{"compound": "Cl|Si1Ge4Si1|NC at +0.5% strain with 10.5×10¹² holes per cm²", "method": "VASP (PBE, rigid bands)", "Stark shift of the gap [meV]": -30, "gate voltage [V]": -1.43, "capacitance-equivalent thickness [nm]": 1.71}
{"compound": "H|Si6|CH3 at −2.5% strain with 12×10¹² electrons per cm²", "method": "Quantum ESPRESSO (PBE, charged gate)", "Stark shift of the gap [meV]": -99, "gate voltage [V]": 1.74, "capacitance-equivalent thickness [nm]": 1.77}
{"compound": "H|Si5|H at −0.5% strain with 24×10¹² holes per cm²", "method": "Our DFT code (LDA, charged gate)", "Stark shift of the gap [meV]": -48, "gate voltage [V]": -2.16, "capacitance-equivalent thickness [nm]": 1.72}
{"compound": "H|Si3|Br at −1.9% strain with 5×10¹² electrons per cm²", "method": "Our DFT code (LDA, rigid bands)", "Stark shift of the gap [meV]": -54}
{"compound": "H|Ge1Si1Ge3|H at +1% strain with 15×10¹² electrons per cm²", "method": "VASP (PBE, rigid bands)", "Stark shift of the gap [meV]": -113}
{"compound": "CN|Ge2|H at −2.5% strain with 6×10¹² electrons per cm²", "method": "Our DFT code (LDA, rigid bands)", "Stark shift of the gap [meV]": 11, "gate voltage [V]": -2.96, "capacitance-equivalent thickness [nm]": 2.24}
{"compound": "H|Si3|F at +1.2% strain with 15×10¹² electrons per cm²", "method": "r²SCAN", "Stark shift of the gap [meV]": -55}
{"compound": "Cl/Si3/H slab under 1.5% compressive strain with a hole density of 8×10¹² cm⁻²", "method": "Our DFT code (LDA, rigid bands)", "Stark shift of the gap [meV]": 18}
{"compound": "H|Si2|H at +0.7% strain with 8.5×10¹² electrons per cm²", "method": "Our DFT code (LDA, charged gate)", "Stark shift of the gap [meV]": -5, "gate voltage [V]": 1.37, "capacitance-equivalent thickness [nm]": 1.70}
{"compound": "CN|Si2Ge1|H at +1% strain with 12×10¹² holes per cm²", "method": "VASP (PBE, rigid bands)", "Stark shift of the gap [meV]": -92, "capacitance-equivalent thickness [nm]": 1.83}
{"compound": "F|Ge1Si1|CN at +3% strain with 25×10¹² holes per cm²", "method": "r²SCAN", "Stark shift of the gap [meV]": 14, "capacitance-equivalent thickness [nm]": 1.77}
{"compound": "Br|Ge3Si2|Br with 20×10¹² electrons per cm²", "method": "VASP (PBE, rigid bands)", "Stark shift of the gap [meV]": 146, "capacitance-equivalent thickness [nm]": 1.48}
{"compound": "H|Ge3|H at −1% strain with 6×10¹² electrons per cm²", "method": "Our DFT code (LDA, rigid bands)", "Stark shift of the gap [meV]": -14, "gate voltage [V]": 1.15, "capacitance-equivalent thickness [nm]": 2.22}
{"compound": "H/Si6/H stack (strain −1.7%, 1.5E13 electrons/cm²)", "method": "Our DFT code (LDA, rigid bands)", "Stark shift of the gap [meV]": -72}
{"compound": "H/Si4/H stack (4.5E12 electrons/cm²)", "method": "Our DFT code (LDA, charged gate)", "Stark shift of the gap [meV]": -26, "gate voltage [V]": 0.827, "capacitance-equivalent thickness [nm]": 1.84}
{"compound": "H|Si2Ge2|H at −1.7% strain with 15×10¹² electrons per cm²", "method": "Our DFT code (LDA, rigid bands)", "Stark shift of the gap [meV]": -121}
{"compound": "H|Si2|H with 25×10¹² holes per cm²", "method": "VASP (PBE, rigid bands)", "Stark shift of the gap [meV]": -6}
{"compound": "H–Si2–Br slab at a strain of −1.5% and a hole doping level of 8×10¹² cm⁻²", "method": "VASP (PBE, rigid bands)", "Stark shift of the gap [meV]": -38, "gate voltage [V]": -0.527, "capacitance-equivalent thickness [nm]": 1.73}
{"compound": "1% tensile-strained Cl/Si1Ge2Si2/NC with a 2D hole concentration of 2.45e13 cm⁻²", "method": "Our DFT code (LDA, rigid bands)", "Stark shift of the gap [meV]": 67}
{"compound": "Br|Ge1Si1|CH3 at −1% strain with 19×10¹² electrons per cm²", "method": "Our DFT code (LDA, rigid bands)", "Stark shift of the gap [meV]": 59, "capacitance-equivalent thickness [nm]": 1.40}
{"compound": "CCH|Ge1Si1|H at +1.5% strain with 11×10¹² electrons per cm²", "method": "Quantum ESPRESSO (PBE, charged gate)", "Stark shift of the gap [meV]": 47}
{"compound": "H|Si2|F at −3% strain with 16.5×10¹² holes per cm²", "method": "Quantum ESPRESSO (PBE, charged gate)", "Stark shift of the gap [meV]": -31}
{"compound": "Cl|Si1Ge2Si1|NC at +0.5% strain with 10.5×10¹² holes per cm²", "method": "VASP (PBE, rigid bands)", "Stark shift of the gap [meV]": -22, "gate voltage [V]": -1.47, "capacitance-equivalent thickness [nm]": 1.66}
{"compound": "H/Si3Ge1/Br at an electron density of 6×10¹² cm⁻²", "method": "Our DFT code (LDA, rigid bands)", "Stark shift of the gap [meV]": -137}
{"compound": "H|Si1Ge1Si1|H at +0.5% strain with 4×10¹² electrons per cm²", "method": "Quantum ESPRESSO (PBE, charged gate)", "Stark shift of the gap [meV]": -16, "gate voltage [V]": 1.39, "capacitance-equivalent thickness [nm]": 1.81}
{"compound": "H|Si3|F at −1% strain with 15×10¹² electrons per cm²", "method": "r²SCAN", "Stark shift of the gap [meV]": -55, "capacitance-equivalent thickness [nm]": 1.70}
{"compound": "Br|Ge4|Cl at −0.7% strain with 10×10¹² electrons per cm²", "method": "Our DFT code (LDA, charged gate)", "Stark shift of the gap [meV]": -22, "gate voltage [V]": 0.0796}
{"compound": "H|Si2|Cl at −2.8% strain with 12×10¹² electrons per cm²", "method": "r²SCAN", "Stark shift of the gap [meV]": -27, "capacitance-equivalent thickness [nm]": 1.67}
{"compound": "2% tensile-strained CN/Ge1Si1Ge1/CN with a 2D electron concentration of 20×10¹² cm⁻²", "method": "Our DFT code (LDA, charged gate)", "Stark shift of the gap [meV]": -22}
{"compound": "F|Ge2|F at +3% strain with 5×10¹² electrons per cm²", "method": "r²SCAN", "Stark shift of the gap [meV]": -10}
{"compound": "H–Si4–H stretched by 0.5% with 17×10¹² electrons added per cm²", "method": "VASP (PBE, rigid bands)", "Stark shift of the gap [meV]": -30}
{"compound": "Cl|Si3Ge3|CN at +1% strain with 6×10¹² electrons per cm²", "method": "VASP (PBE, rigid bands)", "Stark shift of the gap [meV]": -188}